Calculated properties

According to RPBE//r2SCAN+rVV10, the etch step (*O)3Si(NH2) + HF(g) + H2O(g) → (*O)2SiF(NH2) + *OH + H2O(g) (HF breaking the Si-O back bond, with H2O as the proton's relay) on α-cristobalite SiO2(101) surface with 4.9 single silanols/nm² (1.63 nm² cell) (remark: not checked against measurements; a proton is already shared or passed in the adsorbed state; other bonds change too) has a pre-reaction coadsorption energy of the two molecules (negative values indicate binding) of -0.99 eV.